At the r²SCAN with HSE06 band edges level, substitutional Be on the Al site (Be$_{\mathrm{Al}}$) in AlInP$_2$ in P-4m2 (remark: may be too deep; only probably shallow; this method missed its lab check) shows an acceptor ionization energy (0/-) of 0.10 eV and a (0/-) level's depth below the conduction band minimum of 2.17 eV.
At the r²SCAN with HSE06 band edges level, substitutional Pd on the Si site (Pd$_{\mathrm{Si}}$) in hafnium silicate in I4$_1$/amd (remark: less sure for a partly filled d or f shell; the host's gap may be too narrow) shows a (+/0) level relative to the valence band maximum of 1.44 eV, a donor ionization energy (+/0) of 5.81 eV, an acceptor ionization energy (0/-) of 2.57 eV, a (0/-) level's depth below the conduction band minimum of 4.67 eV, a (-/2-) level relative to the valence band maximum of 3.84 eV and a (-/2-) level's depth below the conduction band minimum of 3.41 eV.
At the r²SCAN with HSE06 band edges + a hydrogenic model with r²SCAN's band mass level, an interstitial Na atom (Na$_{\mathrm{i}}$) in Al$_3$InAs$_4$ in P-43m (chemically ordered alloy) (remark: a lower state may be missing) shows a (+/0) level relative to the valence band maximum of 2.10 eV and a donor ionization energy (+/0) of 0.05 eV.
According to HSE, interstitial H in zinc-blende ZnS in F-43m (net spin 0 μB at charge +1 and 1 μB at charge 0) (remark: one charge is never the lowest (negative U)) has a (+/0) level relative to the valence band maximum of 2.73 eV and a donor ionization energy (+/0) of 0.65 eV.
According to HSE06 + a hydrogenic model with r²SCAN's band mass, an interstitial Ag atom (Ag$_{\mathrm{i}}$) in Zn$_7$MgSe$_8$ in F-43m (chemically ordered alloy) (remark: a lower state may be missing; less sure for a partly filled d or f shell; the host's gap may be too narrow; this method missed its lab check) has a (+/0) level relative to the valence band maximum of 2.47 eV and a donor ionization energy (+/0) of 0.02 eV.
At the HISS level, substitutional Cu on the Zr site (Cu$_{\mathrm{Zr}}$) in monoclinic zirconium dioxide in P2$_1$/c (M$_{tot}$ = 2 μ_B at q = +1, M$_{tot}$ = 1 μ_B at q = 0) (remark: the same atoms are lower as another defect; the host itself traps this carrier about as well; this method missed its lab check) shows a (+/0) level relative to the valence band maximum of 1.02 eV and a donor ionization energy (+/0) of 5.11 eV.
At the DD-r²SCAN level, a Ga–C defect pair (Ga$_{\mathrm{Si}}$–C$_{\mathrm{Si}}$) in 4H-silicon carbide in P6$_3$mc (ground-state configuration in each charge state) (remark: its two charges lie on unlike sites or axes; not checked against measurements) shows an acceptor ionization energy (0/-) of 0.67 eV, a ∂(ε(0/-1) − E$_{VBM}$)/∂P of 0 meV/GPa and a pressure coefficient of the depth of the (0/-1) charge transition level below the conduction band edge of 3 meV/GPa.
At the HSE level, an interstitial Ti atom (Ti$_{\mathrm{i}}$) in hexagonal molybdenum ditelluride (remark: a lower state may be missing; less sure for a partly filled d or f shell; a charge may not be stable; this method missed its lab check) shows a (2+/0) level relative to the valence band maximum of 0.19 eV, a (2+/0) level's depth below the conduction band minimum of 1.02 eV, a (-/2-) level relative to the valence band maximum of 1.13 eV and a (-/2-) level's depth below the conduction band minimum of 0.08 eV.
At the DD-r²SCAN level, substitutional F on the S site (F$_{\mathrm{S}}$) in 2H-molybdenum disulphide in P6$_3$/mmc (M$_{tot}$ = 0 μ_B at q = +1, M$_{tot}$ = 1 μ_B at q = 0) shows a (+/0) level relative to the valence band maximum of 0.56 eV and a donor ionization energy (+/0) of 0.80 eV.
According to DD-RSH-CAM, substitutional Rh on the Mg site (Rh$_{\mathrm{Mg}}$) in Zn$_3$MgSe$_4$ in P-43m (chemically ordered alloy) (remark: less sure for a partly filled d or f shell) has a (+/0) level relative to the valence band maximum of 0.43 eV, a donor ionization energy (+/0) of 2.95 eV, an acceptor ionization energy (0/-) of 2.48 eV and a (0/-) level's depth below the conduction band minimum of 0.90 eV.
At the HISS level, Hg on Al's site in alpha-Al2O3 in R-3c (net spin 1 μB at charge -2 and 0 μB at charge -3) (remark: this method missed its lab check) shows a (2-/3-) level relative to the valence band maximum of 8.22 eV and a (2-/3-) level's depth below the conduction band minimum of 1.22 eV.
At the r²SCAN with HSE06 band edges level, substitutional Bi on the La site (Bi$_{\mathrm{La}}$) in rhombohedral LAO in R-3c (remark: spin-orbit coupling matters here, and is left out; r2SCAN misplaces the host's 4f levels; a charge may not be stable; a less sure level; the host's gap may be too narrow) shows a (-/2-) level relative to the valence band maximum of 5.16 eV and a (-/2-) level's depth below the conduction band minimum of 0.16 eV.
According to r²SCAN with HSE06 band edges, an interstitial Pt atom (Pt$_{\mathrm{i}}$) in Al$_7$BN$_8$ in Cm (chemically ordered alloy) (remark: a lower state may be missing; spin-orbit coupling matters here, and is left out; less sure for a partly filled d or f shell; the host's gap may be too narrow) has a (2+/+) level relative to the valence band maximum of 0.96 eV, a (2+/+) level's depth below the conduction band minimum of 4.13 eV, a (+/0) level relative to the valence band maximum of 1.49 eV, a donor ionization energy (+/0) of 3.59 eV, a (0/2-) level relative to the valence band maximum of 4.62 eV and a (0/2-) level's depth below the conduction band minimum of 0.46 eV.
According to r²SCAN+rVV10 on r²SCAN geometries, an extra molybdenum atom in a bond-switched, ordinary-density glassy SiO$_2$ model (mean over the most stable site of each cell) (remark: not checked against measurements; the glass is a bond-switching model) has a (2+/+) level relative to the valence band maximum of 2.38 eV and a (+/0) level relative to the valence band maximum of 3.74 eV.
According to G0W0@r²SCAN + r²SCAN+rVV10 relaxation energies, O on As's site in Al2SbAs in P-4m2 (an ordered alloy) (remark: spin-orbit coupling matters here, and is left out; not converged with the cell's size; not checked against measurements) has a (+/-) level relative to the valence band maximum of 0.84 eV.
According to HISS, substitutional Ru on the Ti site (Ru$_{\mathrm{Ti}}$) in rutile (titanium dioxide) (M$_{tot}$ = 1 μ_B at q = -1, M$_{tot}$ = 0 μ_B at q = -2) (remark: depends on the cell's size; this method missed its lab check) has a (-/2-) level relative to the valence band maximum of 3.45 eV and a (-/2-) level's depth below the conduction band minimum of 0.71 eV.